First-principles data

crystal & space group & case & theory & remark & result \\
\hline
β-Ga2O3 & C2/m & Mg on Ga's site, charge 0, spin 1/2, on the Ga site with 6 O at a mean 2.00 Å, about C1 symmetry, nucleus: O with 2 Ga at 1.81 to 1.82 Å and 1 Mg at 1.98 Å, 2.86 Å from the atom with the most spin & DD-PBE0 on HSE06 geometries & - & ¹⁷O A$_{iso}$ -6.19 MHz; b(¹⁷O) in A∥ = a + 2b -5.42 MHz; ¹⁷O NQCC 5.51 MHz; Voronoi spin population of the atom 0.029 electrons \\
ScAu$_4$ & I4/m & relaxed using the r2SCAN functional & PBEsol + Boltzmann transport with a constant mean free path & not checked against measurements & transverse ordinary magnetoresistance Δρ/ρ$_0$ (three-axis mean, B × mean free path = 100 T·nm) 1.1 %; transverse ordinary magnetoresistance Δρ/ρ$_0$ (three-axis mean, B × mean free path = 1000 T·nm) 30 %; orbital LMR at B × MFP = 100 T nm (mean of three axes) 0.71 %; orbital LMR at B × MFP = 1000 T nm (mean of three axes) 17 % \\
4H-carborundum & P6$_3$mc & F dopant on a C site, at the 2b Wyckoff position, CN = 4 (Si), d$_{avg}$ = 1.88 Å, growth conditions most favourable for incorporation, Δμ(F) = -4.24 eV, Δμ(C) = -0.59 eV, zero = pure element & r2SCAN with HSE06 band edges & not checked against measurements & formation energy (charge +2, Fermi level at VBM) 1.91 eV; formation energy (charge +1, Fermi level at VBM) 3.23 eV; formation energy (charge 0, Fermi level at VBM) 5.98 eV; formation energy (charge -1, Fermi level at VBM) 9.04 eV; defect formation energy with E$_F$ halfway between the VBM and CBM 4.80 eV \\
Pd5GaAs & P4/mmm & r2SCAN structure & HSE06 + Boltzmann transport with a constant mean free path & not checked against measurements & transverse ordinary magnetoresistance Δρ/ρ$_0$ (three-axis mean, B × mean free path = 100 T·nm) 1.4 %; transverse ordinary magnetoresistance Δρ/ρ$_0$ (three-axis mean, B × mean free path = 1000 T·nm) 43 %; orbital LMR at B × MFP = 100 T nm (mean of three axes) 0.35 %; orbital LMR at B × MFP = 1000 T nm (mean of three axes) 7.7 % \\
α-Al$_2$O$_3$ (0001) (hydroxylated, bridging OH: 15.3 nm⁻²) & - & F atom (bonded to Ti; accepting 2 H bonds from O; one of 2 alike) of intact adsorbed TiF4, at a coverage of 0.73/nm² & PBEsol ΔSCF on r2SCAN+rVV10 geometries & not checked against measurements & F 1s CLS vs. Ti-bonded F in gas-phase TiF$_4$ -3.72 eV \\
OSG (SiCOH) with one methyl group per three Si atoms (modeled as Si$_{30}$C$_{10}$O$_{55}$H$_{30}$) & - & reaction Si-CH3 + H2O → Si-OH + CH4 of one molecule with one Si-CH3 bond, at one 1.83 Å bond picked as typical, with the attacked Si bonded to O at 1.61, O at 1.62, O at 1.64 and C at 1.83 Å, and the leaving C to 3 H and 1 Si at angles of 110°, 111° and 112° to the bond & PBE0-D3(BJ) on r2SCAN+rVV10 geometries & the same calculation in r2SCAN+rVV10 missed its lab check on reaction energies; the glass is a bond-switching model & E$_{products}$ − E$_{reactants}$ (free molecule and empty glass as reactants, byproduct removed to the gas phase) -1.02 eV \\
SiOCH, modeled as methylated amorphous SiO$_2$ with 2.8 Si-CH$_3$ and 1.4 OH per nm² & - & tricarbonyl(trimethylenemethane)ruthenium adsorbed on a full inhibitor layer of butylphosphonic acid (bound by BuPO3H2 + OH* → PC4H10O3* + H2O; 0.7 per nm²), supercell area of 1.45 nm² & transition-state theory on r2SCAN+rVV10 & not checked against measurements; one patch of a glass that a learned potential made; the slab may have a lower form; with estimated vibrations & molecular desorption activation energy from the local Arrhenius slope at 250 °C 0.49 eV; log10 of the prefactor of molecular desorption in s⁻¹ at 250 °C 17.6; 150 °C rate constant for desorption as the intact molecule, as log10(k/s⁻¹) 11.7; 250 °C rate constant for desorption as the intact molecule, as log10(k/s⁻¹) 12.8 \\
PF$_3$ on the (0001) surface of ruthenium precovered with 3.8 nitrogen atoms per nm² & - & A = 1.59 nm² & rev-vdW-DF2 & - & shortest P–Ru bond length between adsorbate and surface 2.22 angstrom; d(F–P) in the adsorbate 1.58 angstrom \\
SiCl adsorbate on Mo(110) & - & - & optB88-vdW//rev-vdW-DF2 & the same calculation in rev-vdW-DF2 missed its lab check; some starts fell apart, so it may be short-lived & formation energy relative to SiH$_4$(g), HCl(g) and H$_2$(g) -2.38 eV \\
wurtzite AlN & P63mc & Si on N's site, charge +2, spin 3/2, about C3v symmetry, nucleus: Si with 4 Al at 2.39 to 2.42 Å, part of the defect and with the most spin & r2SCAN on HSE06 geometries & - & Voronoi spin population of the atom 1.419 electrons \\
a free-standing (011) film of 8 cation layers cut from polar orthorhombic (Pca21) Hf0.5Zr0.5O2 & - & polar axis c, Hf and Zr in alternate planes, with 3 × (O replaced by NH) on each face per 37 Å² cell & PBEsol on r2SCAN+rVV10 geometries & not checked against measurements & polymorph energy of the bulk from which the slab was cut, measured from the monoclinic (P21/c) bulk 55.2 meV per cation \\
free-standing defect-free h-BN monolayer with one Li adatom, at 6% biaxial tensile strain & - & at the energy maximum along the penetration reaction coordinate & r2SCAN+rVV10 & - & magnitude of z relative to the sheet midplane 0.00 angstrom; atoms-in-molecules (AIM) charge on Li 0.83 e; Hirshfeld magnetic moment of Li 0.07 μ_B; total magnetisation 1 μ_B; shortest Li–N distance d$_{min}$ 1.69 angstrom; shortest Li–B distance d$_{min}$ 1.83 angstrom \\
2×1-reconstructed Ge(001), otherwise H-terminated & - & reaction Cl* + H* → HCl(g) (recombinative desorption) at the two atoms of one dimer (Ge-Cl and Ge-H), surface supercell of 2.56 nm² & rev-vdW-DF2//r2SCAN+rVV10 & r2SCAN+rVV10 missed its lab check on barriers; a lower path may exist; no saddle was found & forward activation energy 1.72 eV \\
SiCl$_2$N(CH$_3$)$_2$_ads → SiClN(CH$_3$)$_2$_ads + Cl_ads on silicon-terminated NiSi$_2$(111) & - & - & RPBE//rev-vdW-DF2 & not checked against measurements & surface reaction energy ΔE, each adsorbate in its own cell -0.12 eV \\
monoclinic (P21/c) HfO2 with Y on 3.12% of the cation sites and Nb on 3.12% of the cation sites & - & stress-free, one quasi-random Hf30YNbO64 cell & DFT-PBEsol & - & tr(ε^S)/3 (static, relative) 18.7; minimum principal static dielectric constant (clamped, constant strain) 15.2; intermediate principal value of the clamped static dielectric tensor 19.4; largest eigenvalue of the static dielectric tensor at fixed strain 21.5 \\
second transition state in the aqueous cleavage of the Ge-H bond of Ge(SiH3)F2-H (a cluster model of SiGe) by HF & - & 3 further explicit waters, etchant at 1 mol/L, associative path; at this point: Ge-H breaks and H transfer & ωB97M-V/SMD//B3LYP-D4 & - & Wiberg bond index (WBI) for the Ge-H bond to the departing group 0.31; intrinsic atomic orbital (IAO) charge on the Ge center 1.36 e; IAO charge on the leaving H -0.24 e \\
gas-phase ion-pair formation e⁻ + Nb(NtBu)H → NbH⁻ + NtBu⁺ (rearranged) + e⁻ & - & - & ωB97M-V//ωB97X-D3(BJ) & not checked against measurements; unsure, as CCSD(T) disagrees; a ground state's spin is unsure & reaction threshold energy from thermochemistry at 0 K 10.56 eV \\
TiN(001)/a-HfO$_2$/TiN(001) MIM structure with 5.2 added oxygen atoms per nm² & - & N atom (bonded to 1 N at 1.34 Å and 3 Ti at 1.95 to 2.03 Å; 2.7 Å from the defect's centre; in the electrode's outer plane) at interstitial O (2.3 Å into the electrode from the electrode's outer plane) in a stack & DFT-r2SCAN & one small model of the interface; the stack has a lower, rebuilt form; includes a wider rearrangement of the stack & Bader atomic charge Q$_B$(N) in the electronic ground state -0.94 e \\
elemental silicon-I & - & N at an interstitial site adjacent to O at an interstitial site, charge-state-specific ground-state geometry & DFT-HSE06 & - & relaxation volume at charge +1, Fermi level at the top of the valence band 13.3 Å^3; relaxation volume (charge state +1, electron reservoir at the CBM) 10.5 Å^3; minimum dE_f/dε over defect orientations for biaxial tensile strain in the (001) plane, q = +1, E$_F$ at the VBM -197 meV/%; largest (most positive) strain derivative of the formation energy among defect orientations, (001) biaxial tension, charge state +1, Fermi level at the valence band maximum 87 meV/%; strain derivative of the defect formation energy for uniaxial stress along [110] (tensile strain positive), charge state +1, E$_F$ at the VBM, minimum over defect orientations -142 meV/%; maximum strain derivative of the defect formation energy over orientations, uniaxial tension along [110], charge state +1, Fermi level at the VBM 91 meV/% \\
TiCl$_3$* on Al-terminated Al$_3$Ti(110) & - & - & RPBE//rev-vdW-DF2 & the same calculation in rev-vdW-DF2 missed its lab check on binding energies & Gibbs adsorption energy within the harmonic approximation at 200 °C and 10 Pa -0.16 eV; Gibbs adsorption energy within the harmonic approximation at 300 °C and 10 Pa 0.11 eV; Gibbs adsorption energy within the harmonic approximation at 400 °C and 10 Pa 0.38 eV \\
cubic boron monoarsenide & F-43m & Cu at an interstitial site, defects of charge +1, ignoring scattering from mobile carriers & PBEsol (partly with r2SCAN force constants) + T-matrix and Boltzmann transport & the same calculation in r2SCAN missed its lab check on dopants that give free carriers & n$_{defect}$ for a 10% reduction in κ$_L$ at 300 K 6.3e+17 per cm³; n$_{defect}$ for a 50% reduction in κ$_L$ at 300 K 6.8e+18 per cm³ \\
isolated neutral Sr–Sr atom pair & - & lowest-lying state found, measured from the free-atom dissociation limit & scalar-relativistic MP2 & not checked against measurements & E$_{int}$ at R = 0.3 Å 9133.6 eV; E$_{int}$ at R = 0.5 Å 2270.3 eV; E$_{int}$ at R = 0.6 Å 1224.8 eV; E$_{int}$ at R = 0.7 Å 726.0 eV; E$_{int}$ at R = 0.8 Å 463.5 eV; E$_{int}$ at R = 0.9 Å 308.4 eV \\
tetragonal (P42/nmc) ZrO2 with Ti on 12.5% of the cation sites & - & clamped to the polar phase's (111) plane at -2% biaxial strain, in its own lowest orientation, one quasi-random Zr28Ti4O64 cell & r2SCAN+rVV10 & this method missed its lab check; the tetragonal cell is distorted, and is tetragonal only on average & tr(ε^S)/3 (static, relative) 44.4; out-of-plane static dielectric constant (constant strain, fourfold axis ~55° from the surface normal) 49.7; minimum principal static dielectric constant (clamped, constant strain) 19.9; intermediate principal value of the clamped static dielectric tensor 48.9; largest eigenvalue of the static dielectric tensor at fixed strain 64.5 \\
Si-doped antipolar o-HfO$_2$ (Pbca) with Si on 3.12% of cation sites and 1.56% of O sites vacant without charge compensation & - & stress-free, Hf$_{31}$SiO$_{63}$ SQS supercell, one configuration & r2SCAN+rVV10 & not checked against measurements & shortest lattice parameter of the pseudocubic cell 4.985 angstrom; pseudocubic lattice parameter b$_{pc}$, with a$_{pc}$ ≤ b$_{pc}$ ≤ c$_{pc}$ 5.057 angstrom; longest pseudocubic lattice constant 5.224 angstrom \\
elementary step CH$_3$CH$_2$C* + * → CH$_3$CHC* + H* on Ir(111) & - & - & optB88-vdW//rev-vdW-DF2 & not checked against measurements & surface reaction energy ΔE, each adsorbate in its own cell 0.14 eV \\
one H atom on free-standing monolayer h-BN with a divacancy & - & - & r2SCAN+rVV10 & barely checked against measurements & binding energy E$_b$ at the lowest-energy site (with respect to the isolated atom, positive for binding) 5.04 eV; energy relative to ½ H2 (at its deepest site) -2.71 eV; energy relative to an adatom on the pristine sheet (at its deepest site) -4.97 eV \\
bare Ge(001)-2×1 surface & - & reaction P (second layer) + Ge (top layer) → P (top layer) + Ge (second layer) (direct exchange between the top two layers; the two bonded atoms swap places directly, with no adatom or vacancy to help), surface supercell of 2.56 nm² & rev-vdW-DF2//r2SCAN+rVV10 & not checked against measurements; its electronic state is in doubt & E$_a$ (relative to an intermediate) 1.32 eV; barrier for the reverse reaction 1.36 eV; E$_a$,overall (largest energy increase from any state to a later one) 1.32 eV \\
Cu(111) (clean surface) & - & ordered monolayer of the thiol C4H10S (R-SH → RS* + ½ H2, R = butyl), grafting density 5.21 molecules/nm², 2 per simulation cell & BEEF-vdW on rev-vdW-DF2 geometries & this kind of calculation missed its lab check; without the metal adatoms that real thiolates bind; such changes were mostly too negative & coating-induced work function change -1.28 eV \\
Si3N4 on the polar faces of Al0.25Ga0.75N & - & N atom (bonded to 3 Si at 1.73 to 1.86 Å; 3.0 Å from the defect's centre; 3.9 Å into the amorphous Si3N4 from the interface at the N face (000-1) of Al0.25Ga0.75N) at an N vacancy (charge +2; spin moment 1 μB; 1.8 Å into the amorphous Si3N4 from the interface at the N face (000-1) of Al0.25Ga0.75N) in a stack & HSE06 ΔSCF & atoms' shifts narrowly missed their lab check; one small model of the interface; the mean of any spin-split line & ΔE$_B$(N 1s) relative to the same atom in the defect-free system 1.07 eV \\
RuAl & Pm-3m & step along [011] on the Al-ended (100) surface, unreconstructed, one layer high, from the vicinal (2 -1 1) surface with terraces 4.2 Å wide, third lowest-energy edge termination in PBEsol at midway chemical potentials, whose least coordinated atom is Ru with 8 neighbours, with 1 fewer Al atom per period than the crystal and its terraces would have & RPBE on rescaled PBEsol geometries & the same calculation in r2SCAN+rVV10 missed its lab check & step-edge formation energy per repeat (Δμ at the centre of the window between the elemental limits) 1986 meV; step energy per unit length at chemical potentials midway between the pure-element limits 464.9 meV/Å; step energy per repeat unit under Ru-rich conditions (Δμ_Ru = 0 relative to elemental Ru) 1356 meV; step energy per repeat unit under Al-rich conditions (Δμ_Al = 0 relative to elemental Al) 2615 meV \\
gas-phase ligand exchange between ZnCl$_2$ and Si$_2$H$_6$ to form ZnHCl and SiH$_3$SiH$_2$Cl & - & - & transition-state theory with Eckart tunneling on r2SCAN-D4//ωB97X-D3(BJ) & not checked against measurements & log10 rate constant (cm3 molecule-1 s-1, 100 °C, high-P limit) -25.0; log10 rate constant (cm3 molecule-1 s-1, 200 °C, high-P limit) -22.5; log10 rate constant (cm3 molecule-1 s-1, 300 °C, high-P limit) -20.9; log10 rate constant (cm3 molecule-1 s-1, 400 °C, high-P limit) -19.7 \\
sinoite (disilicon dinitride oxide) & - & Zn dopant on a Si site, overall spin moment 3 μB when the defect charge is +1, 2 μB when it is 0, metastable arrangement when it is 0 & DD-r2SCAN & the spin is unsure; from an extrapolated curve; such barriers missed their lab check, and real ones can be far lower & classical h⁺ capture barrier (CCD curve crossing, q$_{initial}$ = 0) 0.06 eV \\